DFT results

low-density a-InGaZnO₄ model with ρ = 4.75 g·cm⁻³, O atom (bonded to 1 In, 1 Ga and 1 Zn; 2.50 Å from the defect) at interstitial H (charge +1; as a hydroxyl; nearest metals Zn at 2.4 Å, In at 2.5 Å, Zn at 2.8 Å, Zn at 2.9 Å and Ga at 3.2 Å) by r2SCAN (remark: not checked against measurements; a learned potential made the glass; includes a lasting rearrangement of the glass; without the cell's charged background, about 0.2 eV higher per unit of positive charge; with the core hole its sign may differ) => initial-state O 1s binding-energy shift (relative to its element's mean in the defect-free film) 0.03 eV, initial-state O 1s binding-energy shift (relative to the same atom without the defect) -0.08 eV